DFT results

When Nb7Ru (I4/mmm) is calculated with r²SCAN, the ρ_a(300 K) is 11 micro-ohm cm and the ρ (I ∥ c) at 300 K is 18 micro-ohm cm.

We ran PBEsol + SOC on Y2BiSb (R-3m) and found that its ρ_a(300 K) is 22 micro-ohm cm and its ρ (I ∥ c) at 300 K is 22 micro-ohm cm.

When alpha″-Fe8N is calculated with PBEsol, the ρ_a(300 K) is 34 micro-ohm cm and the ρ (I ∥ c) at 300 K is 25 micro-ohm cm. In experiments on Fe8N (α''-martensite, bct, I4/mmm), the resistivity is 30 μΩ cm (film).

When BaPt (P6_3/mmc) is calculated with PBEsol + SOC, the ρ_a(300 K) is 36 micro-ohm cm and the ρ (I ∥ c) at 300 K is 44 micro-ohm cm.

We ran PBEsol + SOC on Hf4BiAsP2 (P-6m2) and found that its ρ_a(300 K) is 35 micro-ohm cm and its ρ (I ∥ c) at 300 K is 76 micro-ohm cm.

When YCu4Al (Cmmm) is calculated with r²SCAN, the ρ_a(300 K) is 14 micro-ohm cm, the ρ_b(300 K) is 9.7 micro-ohm cm and the ρ (I ∥ c) at 300 K is 9.4 micro-ohm cm.

When HfAuGa (P-6m2) is calculated with PBEsol + SOC, the ρ_a(300 K) is 41 micro-ohm cm and the ρ (I ∥ c) at 300 K is 72 micro-ohm cm.

We ran r²SCAN on Sr3Mg6In5 (Immm) and found that its ρ_a(300 K) is 38 micro-ohm cm, its ρ_b(300 K) is 40 micro-ohm cm and its ρ (I ∥ c) at 300 K is 110 micro-ohm cm.

When NiPtCuGa (Pmmm) is calculated with r²SCAN, the ρ_a(300 K) is 9.4 micro-ohm cm, the ρ_b(300 K) is 16 micro-ohm cm and the ρ (I ∥ c) at 300 K is 12 micro-ohm cm.

When Y2Rh3Ga (R-3m) is calculated with r²SCAN, the ρ_a(300 K) is 35 micro-ohm cm and the ρ (I ∥ c) at 300 K is 16 micro-ohm cm.

We ran PBEsol on CaCu5-type YFe5 (P6/mmm) and found that its ρ_a(300 K) is 19 micro-ohm cm and its ρ (I ∥ c) at 300 K is 14 micro-ohm cm.

When YNi4B (P6/mmm) is calculated with r²SCAN, the ρ_a(300 K) is 30 micro-ohm cm and the ρ (I ∥ c) at 300 K is 10 micro-ohm cm.

When TiW3 (Immm) is calculated with PBEsol + SOC, the ρ_a(300 K) is 9.1 micro-ohm cm, the ρ_b(300 K) is 12 micro-ohm cm and the ρ (I ∥ c) at 300 K is 16 micro-ohm cm.

We ran PBEsol + SOC on La2PtAuAl6 (P4mm) and found that its ρ_a(300 K) is 26 micro-ohm cm and its ρ (I ∥ c) at 300 K is 41 micro-ohm cm.

When YPtIn (P-62m) is calculated with r²SCAN, the ρ_a(300 K) is 70 micro-ohm cm and the ρ (I ∥ c) at 300 K is 25 micro-ohm cm.

When HoNiGe3 (Cmmm) is calculated with r²SCAN, the ρ_a(300 K) is 20 micro-ohm cm, the ρ_b(300 K) is 89 micro-ohm cm and the ρ (I ∥ c) at 300 K is 24 micro-ohm cm.